* CsRbNiO₂ (Cmcm, No. 63): PBEsol bulk modulus 26 GPa